Simulation summary

| formula | symmetry | system | theory | remark | result |
|---|---|---|---|---|---|
| cubic RuAg | Pm-3m | - | optB88-vdW | - | computed band gap E<sub>g</sub> 0.00 eV |
| orthorhombic Mg<sub>2</sub>Zn<sub>5</sub>O<sub>7</sub> | Imm2 | Imm2 order with 48% unlike pairs | SOGGA | doubtful: it includes the strain energy of another functional's geometry | E<sub>form</sub> -1.76 eV/atom |
| tetragonal Fe<sub>2</sub>Rh<sub>5</sub>Pt | I4/mmm | - | OFR2 | doubtful: it includes the strain energy of another functional's geometry | E<sub>form</sub> -0.07 eV/atom |
| hexagonal B<sub>2</sub>Cl<sub>3</sub>I<sub>3</sub> | P-6 | at 1 GPa | PET-OMAD-S+D3(BJ) (machine-learned potential) | - | V/N 28.0 A^3/atom |
| tetragonal V<sub>2</sub>Fe | I4/mmm | - | DFT-LDA | - | magnetization M 0.04 μB per atom |
| orthorhombic BaFeCoP<sub>2</sub> | F222 | - | HISS | - | D(E) averaged from about 0.4 eV below to about 0.4 eV above E<sub>F</sub> 0.270 states/eV per atom |
| tetragonal NbCo<sub>3</sub>Al<sub>2</sub> | P4/mmm | - | r2SCAN meta-GGA | - | V/N 12.1 A^3/atom |
| orthorhombic In<sub>2</sub>Al<sub>3</sub>PAs<sub>4</sub> | Imm2 | - | GW (G0W0 from HSE06) | - | computed band gap E<sub>g</sub> 1.94 eV |